According to AM05, lacunar spinel Mo4GaSe8 has a density of states within about 0.4 eV of the Fermi energy of 0.560 states/eV per atom, a degree of spin polarisation around EF of -7.82 % and a largest on-site spin moment of 0.183 μ_B. At the HSE06 level, Hf2MnIr (space group P4/mmm) shows a density of states within about 0.4 eV of the Fermi energy of 0.187 states/eV per atom. At the r²SCAN level, a neutral gallium vacancy defect (VGa) in Ca3Pd2Ga3Ge (space group P31m) (27-atom cell) shows a density of states within about 0.4 eV of the Fermi energy of 0.375 states/eV per atom. At the r²SCAN level, TaMnNi14 (space group P4/mmm) shows a density of states within about 0.4 eV of the Fermi energy of 0.985 states/eV per atom, a degree of spin polarisation around EF of -57.32 % and a largest on-site spin moment of 3.638 μ_B. At the HISS level, manganese incorporated on the ruthenium sublattice (MnRu) (5-fold site) in LaRu2Sb2 (space group Cmme) (1 in 12) shows a density of states within about 0.4 eV of the Fermi energy of 0.393 states/eV per atom, a degree of spin polarisation around EF of -3.38 %, a total spin moment per cell of 4.343 μ_B and a largest on-site spin moment of 4.348 μ_B. According to r2SCAN+SOC, the neutral nitrogen interstitial (N(i)) in LaNi6Ge4 (space group P-6m2) (33-atom cell) has a density of states within about 0.4 eV of the Fermi energy of 0.542 states/eV per atom. According to r2SCAN+rVV10, antimony incorporated on the cadmium sublattice (SbCd) (site 2 of 2) in CaCd3O4 (space group P4/mmm) (8.33% Sb) has a density of states within about 0.4 eV of the Fermi energy of 0.055 states/eV per atom. According to PBEsol, Sc substituting for Nb in Nb2CrFe3 (space group P63/mmc) (1 in 12) has a density of states within about 0.4 eV of the Fermi energy of 1.330 states/eV per atom, a degree of spin polarisation around EF of -11.32 %, a total spin moment per cell of 11.32 μ_B and a largest on-site spin moment of 0.941 μ_B. At the PBEsol level, a neutral O interstitial in MgNiZn11 (space group P-1) (26-atom cell) shows a density of states within about 0.4 eV of the Fermi energy of 0.284 states/eV per atom. At the r2SCAN+SOC level, selenium incorporated on the arsenic sublattice (SeAs) in Ag2ZnAsS4 (space group I-4) (1 in 4) (remark: doubtful: the cells may differ in a second way, such as a distortion that only some of them made, so their differences needn't come from the stated change) shows a density of states within about 0.4 eV of the Fermi energy of 0.181 states/eV per atom. At the r²SCAN level, germanium incorporated on the antimony sublattice (GeSb) (9-fold site) in BaPd6Sb4 (space group P-6m2) (1 in 12) shows a density of states within about 0.4 eV of the Fermi energy of 0.471 states/eV per atom. At the r²SCAN level, antimony incorporated on the bismuth sublattice (SbBi) (5-fold site) in AuSnBi2 (space group P4/nmm) (1 in 16) shows a density of states within about 0.4 eV of the Fermi energy of 0.507 states/eV per atom. According to PBEsol, In3La2YGa3 (space group Amm2) has a density of states within about 0.4 eV of the Fermi energy of 0.579 states/eV per atom and a ΔH_mix relative to InYGa (P-62m) and InLaGa (P-62m) of 2.883 meV atom⁻¹. According to r2SCAN+D3(BJ)-ATM, Hf2TiTe6 (space group R-3) has a density of states within about 0.4 eV of the Fermi energy of 0.342 states/eV per atom. At the PBEsol level, Ba2SrRuO6 (space group R-3) (remark: not the ground state) shows a density of states within about 0.4 eV of the Fermi energy of 0.407 states/eV per atom, a degree of spin polarisation around EF of 67.51 % and a largest on-site spin moment of 1.057 μ_B. At the r²SCAN level, a neutral silver vacancy defect (VAg) (10-fold site) in Ag6ZnSn2 (space group Immm) (27-atom cell) shows a density of states within about 0.4 eV of the Fermi energy of 0.343 states/eV per atom. At the LDA level, Y2ZnIn (space group Fm-3m) shows a density of states within about 0.4 eV of the Fermi energy of 0.713 states/eV per atom. At the HISS level, a neutral silicon-on-iron antisite (SiFe) in Fe2Co5Si (space group Pbam) (32-atom cell) shows a density of states within about 0.4 eV of the Fermi energy of 0.245 states/eV per atom, a degree of spin polarisation around EF of -11.04 %, a total spin moment per cell of 54.43 μ_B and a largest on-site spin moment of 3.370 μ_B. At the HSE03+SOC level, Rh substituting for Si (6-fold site) in Pt2Si3 (space group P63/mmc) (16.7% Rh) shows a density of states within about 0.4 eV of the Fermi energy of 0.325 states/eV per atom. At the vdW-DF2 level, Sn substituting for Ge in Cr3Ge (space group Pm-3n) (1 in 8) shows a density of states within about 0.4 eV of the Fermi energy of 0.798 states/eV per atom. According to MS-B86bl, antimony incorporated on the phosphorus sublattice (SbP) (4-fold site) in Sr2Cu4GeP3 (space group P-4m2) (1 in 12) has a density of states within about 0.4 eV of the Fermi energy of 0.293 states/eV per atom. According to HSE06, a neutral tungsten vacancy defect (VW) in NbWMo6 (space group P4/mmm) (32-atom cell) has a density of states within about 0.4 eV of the Fermi energy of 0.495 states/eV per atom. According to r²SCAN, a neutral oxygen vacancy defect (VO) in La4Cu2O (space group I4/mmm) (35-atom cell) has a density of states within about 0.4 eV of the Fermi energy of 0.853 states/eV per atom. At the vdW-DF-cx level, a neutral Ga interstitial in Pd6Ga8Al (space group R-3) (30-atom cell) shows a density of states within about 0.4 eV of the Fermi energy of 0.258 states/eV per atom. According to BEEF-vdW, Y2Cd2AlGa (space group Amm2) has a density of states within about 0.4 eV of the Fermi energy of 0.589 states/eV per atom. According to r2SCAN-L, Cd substituting for Al (next to 8 Al, 2 Sc and 2 Ti) in ScTiAl6 (space group P4/mmm) (1 in 24) has a density of states within about 0.4 eV of the Fermi energy of 0.394 states/eV per atom. According to rVV10, chromium incorporated on the molybdenum sublattice (Cr(Mo)) (site 2 of 2) in VMo2TaS8 (space group Pmm2) (1 in 4) has a density of states within about 0.4 eV of the Fermi energy of 0.532 states/eV per atom, a degree of spin polarisation around EF of -7.93 %, a total spin moment per cell of 0.836 μ_B and a largest on-site spin moment of 1.061 μ_B. At the r²SCAN level, Ca4Sn2N (space group I41/amd) shows a density of states within about 0.4 eV of the Fermi energy of 0.459 states/eV per atom. According to r²SCAN, a neutral silicon vacancy defect (VSi) in Sc4SiAsS2 (space group P2/m) (32-atom cell) has a density of states within about 0.4 eV of the Fermi energy of 0.333 states/eV per atom. According to r²SCAN, CoNi3GeSi3 (space group Pmm2) has a density of states within about 0.4 eV of the Fermi energy of 0.215 states/eV per atom. According to r²SCAN, YPtNi (space group P31m) has a density of states within about 0.4 eV of the Fermi energy of 0.614 states/eV per atom. According to HSE06, Ba2CaAu (space group R3m) has a density of states within about 0.4 eV of the Fermi energy of 0.944 states/eV per atom.